First-principles data

## SnLi5Ge [R3m]
GGA-PBEsol results
formation energy from the elements: -0.4 eV atom⁻¹

## Ni2Co3Fe3 [P4mm]
r²SCAN results
formation energy from the elements: -0.1 eV atom⁻¹